Calculated properties

compound, symmetry, case, functional, result
sphalerite-type cadmium telluride, -, As_Te-As_Te complex, DFT-r2SCAN, binding energy Eb (isolated defects minus complex) for As_Te (q = -1) + As_Te (q = -1) → (As_Te–As_Te) (q = -2) -0.30 eV
Zr6CuTe2, P-62m, "(0001) surface, ending in Zr3Cu over Zr3Te2", DFT-r2SCAN, work function 3.41 eV
strontium platinum iridium oxide Sr2PtIrO6, "C2/m, monoclinic", "(31-1)-oriented surface, outermost layer O, subsurface O, O and Sr, from the bulk band edges", DFT-r2SCAN, ionization potential (IP) 4.75 eV
Zn2SnO4 (zinc orthostannate), "P4122, tetragonal", "N_O, Wyckoff 8d, x = 0.26, y = 0.48, z = 0.99", DFT-HSE06, photoluminescence linewidth at 300 K for recombination of a valence-band hole with the defect in charge state -1 0.59 eV